We ran DFT-HSE06 on the As_Cd defect in zinc-blende cadmium(II) sulfide (F-43m) (remark: a further charge may be stable) and found that its highest stable charge state is 3 e and its lowest thermodynamically stable charge state is 0.00 e. When dissociative electron ionisation of an isolated RuF(CO)₄ molecule into RuF(CO)₃⁺, neutral CO and 2 outgoing electrons is calculated with ωB97M-V//ωB97X-D3(BJ) (remark: not checked against measurements), the thermodynamic energy threshold E_thr at 0 K is 8.90 eV.